{"formula": "AlCrCl6", "sg": "C2", "xc": "r2SCAN+U+rVV10", "four-phonon scattering fraction for heat-carrying modes at 300 K from the Boltzmann transport equation with r2SCAN+U [%]": 6.4, "phonon mean free path at 50% cumulative lattice thermal conductivity at 300 K (BTE, r2SCAN+U) [nm]": 33.7}
{"formula": "Li2NiO3", "sg": "C2/m", "xc": "r2SCAN+U", "four-phonon scattering fraction for heat-carrying modes at 300 K from the Boltzmann transport equation with r2SCAN+U [%]": 14.3}
{"formula": "ZrV2O4", "sg": "Cmmm", "case": "temperature: 300", "xc": "r2SCAN+U", "four-phonon scattering fraction for heat-carrying modes at 300 K from the Boltzmann transport equation with r2SCAN+U [%]": 7.0, "phonon mean free path at 50% cumulative lattice thermal conductivity at 300 K (BTE, r2SCAN+U) [nm]": 40.9}
{"formula": "Fe2GeO4 (iron orthogermanate)", "sg": "Fd-3m", "case": "temperature: 300, grain: 50", "xc": "r2SCAN+U", "four-phonon scattering fraction for heat-carrying modes at 300 K from the Boltzmann transport equation with r2SCAN+U [%]": 3.6, "phonon mean free path at 50% cumulative lattice thermal conductivity at 300 K (BTE, r2SCAN+U) [nm]": 45.8, "fraction of bulk lattice thermal conductivity retained at a grain size of 50 nm (300 K, r2SCAN+U) [%]": 52.1}
{"formula": "MgFeGe2O6", "sg": "C2/c", "case": "temperature: 300", "xc": "r2SCAN+U", "four-phonon scattering fraction for heat-carrying modes at 300 K from the Boltzmann transport equation with r2SCAN+U [%]": 4.4, "phonon mean free path at 50% cumulative lattice thermal conductivity at 300 K (BTE, r2SCAN+U) [nm]": 57.1}
{"formula": "Sr3Ga2P4", "sg": "C2/c", "xc": "r2SCAN+U", "four-phonon scattering fraction for heat-carrying modes at 300 K from the Boltzmann transport equation with r2SCAN+U [%]": 10.7}
{"formula": "orthorhombic CrVO4", "sg": "Cmcm", "case": "temperature: 300", "xc": "r2SCAN+U", "four-phonon scattering fraction for heat-carrying modes at 300 K from the Boltzmann transport equation with r2SCAN+U [%]": 3.3, "phonon mean free path at 50% cumulative lattice thermal conductivity at 300 K (BTE, r2SCAN+U) [nm]": 76.6}
{"formula": "MnHfCl6", "sg": "P-31c", "xc": "r2SCAN+U+rVV10", "four-phonon scattering fraction for heat-carrying modes at 300 K from the Boltzmann transport equation with r2SCAN+U [%]": 12.4, "phonon mean free path at 50% cumulative lattice thermal conductivity at 300 K (BTE, r2SCAN+U) [nm]": 18.0}
{"formula": "Li3Mn2Cl8", "sg": "P2/c", "case": "temperature: 300", "xc": "r2SCAN+U+rVV10", "four-phonon scattering fraction for heat-carrying modes at 300 K from the Boltzmann transport equation with r2SCAN+U [%]": 13.9, "phonon mean free path at 50% cumulative lattice thermal conductivity at 300 K (BTE, r2SCAN+U) [nm]": 9.1}
{"formula": "LiNiVO4", "sg": "P4322", "case": "temperature: 300", "xc": "r2SCAN+U", "four-phonon scattering fraction for heat-carrying modes at 300 K from the Boltzmann transport equation with r2SCAN+U [%]": 4.4, "phonon mean free path at 50% cumulative lattice thermal conductivity at 300 K (BTE, r2SCAN+U) [nm]": 32.8}
{"formula": "delafossite CuRhO2", "sg": "R-3m", "xc": "r2SCAN+U", "four-phonon scattering fraction for heat-carrying modes at 300 K from the Boltzmann transport equation with r2SCAN+U [%]": 21.8}
{"formula": "Mg4VO5", "sg": "C2/m", "case": "temperature: 300", "xc": "r2SCAN+U", "four-phonon scattering fraction for heat-carrying modes at 300 K from the Boltzmann transport equation with r2SCAN+U [%]": 6.4, "phonon mean free path at 50% cumulative lattice thermal conductivity at 300 K (BTE, r2SCAN+U) [nm]": 47.4}
{"formula": "ZnCrP2O7", "sg": "P21/c", "case": "temperature: 300, grain: 50", "xc": "r2SCAN+U", "four-phonon scattering fraction for heat-carrying modes at 300 K from the Boltzmann transport equation with r2SCAN+U [%]": 20.0, "phonon mean free path at 50% cumulative lattice thermal conductivity at 300 K (BTE, r2SCAN+U) [nm]": 13.5, "fraction of bulk lattice thermal conductivity retained at a grain size of 50 nm (300 K, r2SCAN+U) [%]": 77.4}
{"formula": "VSbO5", "sg": "C2/c", "xc": "r2SCAN+U", "four-phonon scattering fraction for heat-carrying modes at 300 K from the Boltzmann transport equation with r2SCAN+U [%]": 28.7}
{"formula": "V3Si2O8", "sg": "Cmce", "xc": "r2SCAN+U+rVV10", "four-phonon scattering fraction for heat-carrying modes at 300 K from the Boltzmann transport equation with r2SCAN+U [%]": 11.0, "phonon mean free path at 50% cumulative lattice thermal conductivity at 300 K (BTE, r2SCAN+U) [nm]": 81.7}
{"formula": "CaCu2V2O8", "sg": "P-1", "case": "temperature: 300", "xc": "r2SCAN+U", "four-phonon scattering fraction for heat-carrying modes at 300 K from the Boltzmann transport equation with r2SCAN+U [%]": 13.0, "phonon mean free path at 50% cumulative lattice thermal conductivity at 300 K (BTE, r2SCAN+U) [nm]": 24.1}
{"formula": "Sr2Mo3O8", "sg": "P63mc", "xc": "r2SCAN+U", "four-phonon scattering fraction for heat-carrying modes at 300 K from the Boltzmann transport equation with r2SCAN+U [%]": 2.3, "enhancement of lattice thermal conductivity by isotopic purification at 300 K (r2SCAN+U) [%]": 1.0}
{"formula": "ScCrO3", "sg": "Pnma", "case": "temperature: 300", "xc": "r2SCAN+U", "four-phonon scattering fraction for heat-carrying modes at 300 K from the Boltzmann transport equation with r2SCAN+U [%]": 15.9, "phonon mean free path at 50% cumulative lattice thermal conductivity at 300 K (BTE, r2SCAN+U) [nm]": 21.8}
{"formula": "TiV2O4", "sg": "Cmmm", "case": "temperature: 300", "xc": "r2SCAN+U", "four-phonon scattering fraction for heat-carrying modes at 300 K from the Boltzmann transport equation with r2SCAN+U [%]": 12.8, "phonon mean free path at 50% cumulative lattice thermal conductivity at 300 K (BTE, r2SCAN+U) [nm]": 21.5}
{"formula": "ilmenite-type CuVO3", "sg": "R-3", "xc": "r2SCAN+U", "four-phonon scattering fraction for heat-carrying modes at 300 K from the Boltzmann transport equation with r2SCAN+U [%]": 19.8}
{"formula": "NiTiTeO6", "sg": "P42nm", "case": "temperature: 300", "xc": "r2SCAN+U", "four-phonon scattering fraction for heat-carrying modes at 300 K from the Boltzmann transport equation with r2SCAN+U [%]": 2.8, "phonon mean free path at 50% cumulative lattice thermal conductivity at 300 K (BTE, r2SCAN+U) [nm]": 83.3}
{"formula": "A-site-ordered perovskite LaCu3Cr4O12", "xc": "r2SCAN+U", "four-phonon scattering fraction for heat-carrying modes at 300 K from the Boltzmann transport equation with r2SCAN+U [%]": 2.4}
{"formula": "CsCu3O2", "sg": "P-3m1", "xc": "r2SCAN+U", "four-phonon scattering fraction for heat-carrying modes at 300 K from the Boltzmann transport equation with r2SCAN+U [%]": 19.3}
{"formula": "Cs4ZnP2", "sg": "R-3m", "xc": "r2SCAN+U", "four-phonon scattering fraction for heat-carrying modes at 300 K from the Boltzmann transport equation with r2SCAN+U [%]": 15.0}